Computed values

intermetallic LuCuIn$_{3}$ [I4mm] by PET-MAD-S 1.6 (machine-learned potential) => G$_{VRH}$ 26.38 GPa, VRH Young's modulus 70.53 GPa, c$_{11}$ 109.8 GPa, c$_{12}$ 55.05 GPa, c$_{13}$ 52.47 GPa, c$_{33}$ 108.5 GPa
intermetallic MoPt$_{5}$ [Cmmm] by PET-OMat-S (machine-learned potential) => G$_{VRH}$ 83.75 GPa, VRH Young's modulus 225.3 GPa, Poisson's ratio (Voigt–Reuss–Hill average) 0.345, aggregate compressional wave velocity V$_{P}$ 4.310 km s⁻¹, isotropic aggregate V$_{S}$ 2.096 km s⁻¹, Debye temperature derived from elastic moduli 280.9 K
intermetallic ZrTiPt [P4/nmm] by EAM (force field) => G$_{VRH}$ 28.12 GPa, VRH Young's modulus 78.88 GPa, c$_{11}$ 150.9 GPa, c$_{12}$ 137.1 GPa, c$_{13}$ 129.3 GPa, c$_{33}$ 134.6 GPa
silver thallium indium iodide (Ag$_{2}$TlInI$_{4}$) [P2/m] by MACE-MPA-0 (machine-learned potential) => G$_{VRH}$ 4.46 GPa, VRH Young's modulus 12.59 GPa, Poisson's ratio (Voigt–Reuss–Hill average) 0.411, aggregate compressional wave velocity V$_{P}$ 2.216 km s⁻¹, isotropic aggregate V$_{S}$ 0.860 km s⁻¹, Debye temperature derived from elastic moduli 88.00 K
silver cadmium indium selenide (AgCdInSe$_{3}$) [Cm] by DFT (PBEsol) => G$_{VRH}$ 14.30 GPa, VRH Young's modulus 39.35 GPa, Poisson's ratio (Voigt–Reuss–Hill average) 0.376, aggregate compressional wave velocity V$_{P}$ 3.540 km s⁻¹, isotropic aggregate V$_{S}$ 1.579 km s⁻¹, Debye temperature derived from elastic moduli 175.5 K
ordered Ga$_{0.5}$Al$_{0.5}$BN$_{2}$ [R3m] by PET-MAD-S 1.6 (machine-learned potential) => G$_{VRH}$ 144.0 GPa, VRH Young's modulus 365.1 GPa, c$_{11}$ 425.8 GPa, c$_{12}$ 192.5 GPa, c$_{13}$ 109.2 GPa, c$_{33}$ 705.8 GPa
In$_{2}$GaAs$_{2}$Bi [Cm] by PET-OMAD-S (machine-learned potential) => G$_{VRH}$ 20.84 GPa, VRH Young's modulus 54.57 GPa, Poisson's ratio (Voigt–Reuss–Hill average) 0.309, aggregate compressional wave velocity V$_{P}$ 3.469 km s⁻¹, isotropic aggregate V$_{S}$ 1.824 km s⁻¹, Debye temperature derived from elastic moduli 197.5 K
TiNb$_{3}$CN$_{3}$ [Pm$\bar{3}$m] by DFT (PBEsol) => G$_{VRH}$ 178.1 GPa, VRH Young's modulus 451.1 GPa, c$_{11}$ 688.2 GPa, c$_{12}$ 139.6 GPa, c$_{44}$ 132.4 GPa, Poisson's ratio (Voigt–Reuss–Hill average) 0.267